Computed values

We ran r2SCAN on C20H22B2N2O14 (P-1) and found that its r2SCAN band gap without spin-orbit coupling is 2.93 eV.